| Formula | System | Theory | Remark | Highest hydrogen mode frequency, harmonic [cm^-1] | q_Bader(H) [e] |
|---|---|---|---|---|---|
| O vacancy occupied by a single H atom in amorphous In-Ga-Mg-O (In:Ga:Mg = 1:1:1) | charge +1, with H bonded to In at 1.85 Å, In at 2.01 Å, and 2.82 Å from the nearest O | r2SCAN | a learned potential made the glass; this method's wavenumbers just missed their lab check | 1409 | -0.45 |